Calculated properties

We ran RPBE on O diffusing along the Σ11 (113)[1-10] STGB of fcc Cu (remark: the same calculation in r2SCAN missed its lab check) and found that its segregation energy referenced to the solute's lowest-energy site in bulk Cu (negative values favor segregation) is -0.57 eV.
We ran r²SCAN+rVV10 on AlCl3 adsorbate on F-modified α-cristobalite SiO2(101) (F: 4.9 nm⁻²) (intact molecule, surface coverage 0.61 nm^-2) and found that its Bader charge on the adsorbate (net, positive for electron loss) is 0.04 e and its adsorbate-induced shift of the vacuum level is 0.48 eV.
We ran ωB97M-V//ωB97X-D3(BJ) on the gas-phase reaction MoH2Cp2 + Si(OSiH3)3 → MoHCp2 + SiH(OSiH3)3 (second reactant: a molecular model of an E′ centre, which is a threefold Si with an unpaired electron; surface modeled: silica) (remark: not checked against measurements) and found that its enthalpy of reaction at 298 K is -139.3 kJ mol⁻¹, its reaction Gibbs free energy (T = 100 °C, p = 1 bar) is -133.4 kJ mol⁻¹, its reaction Gibbs free energy (T = 200 °C, p = 1 bar) is -132.3 kJ mol⁻¹, its reaction Gibbs free energy (T = 300 °C, p = 1 bar) is -131.3 kJ mol⁻¹ and its reaction Gibbs free energy (T = 400 °C, p = 1 bar) is -130.3 kJ mol⁻¹.
When the reaction Hf(MeCp)2Me(OMe) → Hf(MeCp)2(OMe)* + Me* (Hf(MeCp)2Me(OMe) = methoxo(methyl)bis(methylcyclopentadienyl)hafnium) at a full inhibitor layer of bis(dimethylamino)dimethylsilane (bound by SiMe2(NMe2)2 → SiC6H17N2* + ½ H2; 1.9 per nm²) on bare Ru(0001) (1.57 nm² cell, gas at 10 Pa) is calculated with transition-state theory on optB88-vdW//r²SCAN+rVV10 (remark: not checked against measurements; a product has no bond to the surface, and might desorb; an unconfirmed saddle; the inhibitors move aside, over an unknown barrier; the product can fall back, so it assumes a further step that takes 1 s; with estimated vibrations), the log10(net TOF / s⁻¹) at 150 °C, without competing reactions is -18.4, the log10(net TOF / s⁻¹) at 250 °C, without competing reactions is -18.3 and the log10(net TOF / s⁻¹) at 350 °C, without competing reactions is -18.2.